Computed values

D019 Ti3In
functional: DFT-r2SCAN
cell length a: 5.899 Å
c lattice constant: 4.772 Å
experiment: a = 5.92 Å (D0_19 (Ni3Sn type), 298 K, X-ray diffraction)

Cu4Ga3AlO8 (P-3m1)
functional: DFT-PBEsol
GH: 66.86 GPa
E_VRH: 177.5 GPa
c11: 255.4 GPa
c12: 85.54 GPa

TaNb4CN4 (I4mm)
functional: DFT-r2SCAN
cell length a: 3.114 Å
c lattice constant: 22.40 Å
mass per unit volume: 9.490 g/cm3
mean nearest-neighbour (NN) spacing: 2.176 Å
separation of the closest pair of atoms: 2.098 Å

CsLiPbSe2, (001) film, about 10 Å thick (on the ordered crystal's own axes)
functional: DFT-PBEsol
cell length a: 4.496 Å
unit cell dimension b: 15.30 Å
mean nearest-neighbour (NN) spacing: 2.803 Å
distance between the outermost atomic planes: 6.210 Å

ZnCo3Te4O12 (P-1)
functional: DFT-PBEsol
remark: not the ground state
calculated bandgap: 0.18 eV

Cs2PbCl2Br2 (I4/mmm)
functional: DFT-PBEsol
c13: 7.23 GPa
c33: 30.37 GPa
c44: 3.51 GPa
Poisson's ratio (Hill): 0.323
longitudinal wave velocity of the polycrystalline aggregate: 2.503 km/s
transverse acoustic velocity vT in polycrystalline form: 1.279 km/s

NbW2Mo2S10 (Cm), sheet, 1 ML
functional: DFT (LDA)
work function φ: 6.09 eV

Sr2Pd2Al(100) slab (Fdd2), 10.2 Å slab
functional: DFT-PBEsol
calculated bandgap: 0.00 eV

K2TeBr4I2 (I4/m), neutral I_Te, 36-atom supercell, referenced to the pure elements
functional: DFT-r2SCAN
energy of formation: 2.53 eV

SrMg3SnN4(010) slab (Cm), 6.9 Å slab
functional: DFT-HSE06
ionisation energy: 4.33 eV

BaOs4Sb12 (Im-3), neutral Xe_i, supercell of 34 atoms
functional: DFT-r2SCAN
remark: doubtful: the cell, or its vacuum, may be too small for this result
density of states within about 0.4 eV of the Fermi energy: 0.313 states/eV per atom

Ca9Mg9Pd16Au2Si18 (C2/m), well-separated dopants
functional: MACE-MPA-0 (machine-learned potential)
pair interaction energy (negative = attractive): 0.007 eV